{"formula": "C4H12I6O4Ta2", "sg": "P-1, triclinic", "case": "on the lattice of C4H12Br6O4Ta2", "xc": "vdW-DF2", "calculated direct band gap [eV]": 1.405}
{"formula": "BaIr2Ga5", "sg": "Immm", "xc": "MACE-MPA-0 (machine-learned potential)", "compression modulus [GPa]": 41}
{"formula": "PN2Cl5", "sg": "P1, triclinic", "case": "at 1.5 GPa", "xc": "HSE06+D3", "a [angstrom]": 5.813, "lattice constant b [angstrom]": 5.843, "c lattice constant [angstrom]": 6.083, "density ρ [g/cm³]": 2.069, "mean nearest-neighbour distance [angstrom]": 1.807, "shortest N nearest-neighbour distance [angstrom]": 1.102}
{"formula": "Sc5GeS4", "sg": "I4/m, tetragonal", "xc": "GGA-PBEsol", "reflectance at 589 nm [%]": 37.07, "real refractive index (589 nm)": 2.650, "extinction coefficient k at 589 nm": 1.877, "real refractive index (193 nm)": 1.962, "extinction coefficient k at 193 nm": 1.807}
{"formula": "Li4SiGeS6", "sg": "Cm", "xc": "HSE", "volume per atom [A^3/atom]": 20}
{"formula": "MoSr3O6", "sg": "P2_1/c, monoclinic", "case": "+2% biaxial strain in the (100) plane", "xc": "r²SCAN", "strain energy per atom [meV per atom]": 5.766, "average in-plane stress (tensile positive) [GPa]": 3.373}
{"formula": "ZrHgCu2S2Te2", "sg": "C2, monoclinic", "case": "-2.25% uniaxial strain along [001]", "xc": "GGA-PBEsol", "electron effective mass [mₑ]": 0.34}
{"formula": "TaBi2NaO6", "sg": "R3, rhombohedral", "case": "R3 order with 50% unlike pairs", "xc": "DFT-LDA", "remark": "doubtful: it includes the strain energy of another functional's geometry", "formation energy per atom [eV per atom]": -2.3}
{"formula": "Bi2WO6 (BWO)", "sg": "C2/m, monoclinic", "xc": "r²SCAN", "calculated bandgap energy [eV]": 2.3}
{"formula": "TaBiSr2O6", "sg": "C2/m, monoclinic", "xc": "SCAN", "electron effective mass [mₑ]": 0.48}
{"formula": "GaRhLi2", "sg": "F-43m, cubic", "xc": "MACE-MPA-0 (machine-learned potential)", "remark": "without LO-TO splitting", "highest-frequency Γ mode without LO–TO splitting [cm^-1]": 416}
{"formula": "Al2GaInP4", "sg": "R3m, rhombohedral", "xc": "r²SCAN", "a [angstrom]": 3.937, "c lattice constant [angstrom]": 38.73, "density ρ [g/cm³]": 3.472, "mean nearest-neighbour distance [angstrom]": 2.383}